Calculated properties

Ba3Ge2Bi2 in Immm, no. 71
functional: r²SCAN+rVV10
mean ε2 over 800–2500 nm (interband only, no Drude term): 17

CuPdHfSc in F-43m, no. 216
functional: r2SCAN
mean Bader atomic volume of scandium: 10.8 Å³
mean Bader atomic volume of hafnium: 15.3 Å³
mean Bader atomic volume of palladium: 24.6 Å³
mean Bader atomic volume of copper: 19.2 Å³

BaGa2B2O7 in Cmcm
functional: r2SCAN
B/G ratio: 2.54
longitudinal elastic wave velocity (v_l): 5.44 km s⁻¹
transverse sound velocity: 2.77 km s⁻¹
average sound velocity: 3.10 km s⁻¹
θ_Debye: 399 K
minimal lattice thermal conductivity (k_min): 1.1 W/m·K

KAc2IrO8 in P2/m, no. 10
functional: r2SCAN
average volume per atom: 14.6 Å³ per atom

Ir4Th2LiSi3 in P-4m2, no. 115, iridium-193 Mössbauer spectra
functional: r2SCAN
average isomer shift relative to Ir metal: 0.79 mm/s

Zr2AlSn in P21/m, 119Sn Mössbauer spectrum
functional: r2SCAN
Sn Mössbauer isomer shift with respect to CaSnO3 or SnO2: 1.67 mm/s
tin quadrupole splitting Δ: 0.22 mm/s
principal EFG component V_zz at the Sn site: -2.59 ×10²¹ V/m²
EFG asymmetry parameter η at the Sn site: 0.53

Mg2Pd5In in Pbam
functional: r2SCAN
reflectance (λ = 450 nm): 59 %
reflectance (λ = 550 nm): 63 %
reflectance (λ = 633 nm): 66 %
reflectance (λ = 650 nm): 67 %

Ir3V2Nb in P4/mmm, no. 123
functional: r2SCAN
magnitude of the spin contribution to the vanadium magnetic moment in the presence of SOC: 0.85 Bohr magnetons
total spin moment (SOC included): 1.82 μB per formula unit

Al4Ir2RhLa in R-3m, no. 166
functional: r2SCAN
ratio of absorption cross-section to particle volume for a small sphere suspended in water at wavelengths of 400 to 700 nm: 18 μm²/μm³
ratio of absorption cross-section to particle volume for a small sphere suspended in water at wavelengths of 700 to 1350 nm: 6.4 μm²/μm³

Chevrel-phase Mo6NaSe8
functional: r2SCAN
unscreened Drude plasma frequency ħω_p: 1.37 eV
smallest principal Drude plasma energy ħω_p: 1.10 eV
ħω of the lowest plasmon: 21.29 eV
opaque-surface solar absorptance α_sol: 64 %
visible transmittance T_vis at a film thickness of 10 nm: 35 %
width of the photon-energy range with hyperbolic dispersion: 0.00 eV

Sn2PuInBr8 in P2/m, no. 10
functional: r²SCAN+rVV10 shifted to the HSE06 gap
long-wavelength refractive index: 2.10
high-frequency relative permittivity: 4.42
index of refraction n for 589 nm light: 2.22
birefringence Δn at long wavelengths: 0.026
optical anisotropy Δn (589 nm): 0.031
energy at which direct absorption first reaches 1 per micrometre: 2.51 eV

CuFe5Ti6 in Immm, no. 71
functional: r2SCAN
E_form: -0.18 eV per atom

K7(P6O18)(NO3)·H2O in P1, no. 1
functional: r2SCAN
single-crystal elastic constant C24: 1.1 GPa
single-crystal elastic constant C25: -0.7 GPa
single-crystal elastic constant C26: 1.9 GPa
single-crystal elastic constant C34: -0.1 GPa
single-crystal elastic constant C35: 0.3 GPa
single-crystal elastic constant C36: -2.0 GPa

NiSm2BaO5 in Immm, no. 71
functional: r²SCAN+U shifted to the HSE06 gap
remark: 4f levels left out
energy at which direct absorption first reaches 1 per micrometre: 4.49 eV
theoretical onset energy in excess of the band gap E_g: 0.92 eV
energy at which direct absorption first reaches 10 per micrometre: 5.04 eV
absorption coefficient at 589 nm from direct transitions: 0.00 per μm
ideal solar cell efficiency η (thickness L = 0.5 μm, direct absorption): 0.0 %

MnLa4Si3O13 in P63, no. 173
functional: r²SCAN+U
⟨q_Bader⟩(La): 2.22 e
⟨q_Bader⟩(Mn): 1.59 e
⟨q_Bader⟩(Si): 3.30 e
⟨q_Bader⟩(O): -1.57 e

Mg5Ca3Si8O24 in P1, no. 1
functional: r2SCAN
bulk modulus B: 109 GPa